Calculated properties

With r²SCAN, we obtain for SnIn$_{8}$ (I4/mmm) a computed energy gap including spin-orbit interaction of 0.00 eV.

With r²SCAN, we obtain for La8Ir2Pt3 (C2/m) a computed energy gap including spin-orbit interaction of 0.00 eV.

With r²SCAN, we obtain for La5Ru2Bi (I4/mcm) a computed energy gap including spin-orbit interaction of 0.00 eV.

Calculations on Hg$_{2}$K$_{3}$ (Immm) with r²SCAN yield a computed energy gap including spin-orbit interaction of 0.00 eV.